Formula, Space group, System, Method, Remark, Formation energy from the elements [eV/atom]
monoclinic Li4NaRb3O4, #6, -, PBEsol, -, -1.43
monoclinic ordered Hf0.5Zr0.5O2, #7, -, PBEsol, -, -3.61
AgMg2, P63/mmc, -, PET-OMAD-S (machine-learned potential), -, 0.17
orthorhombic caesium lead bromide, -, -, PBEsol, -, -1.44
K2PbO3, Cmcm, -, PBEsol, -, -1.28
Bi2TeSSe, -, ultrathin sheet, PET-OMat-S (machine-learned potential), -, -0.29
rhombohedral Al4GaAs3Sb2, #160, -, PBEsol, -, -0.24
MoTaTe4, -, ultrathin sheet, PBEsol+SOC, doubtful: it includes the strain energy of another functional's geometry, -0.26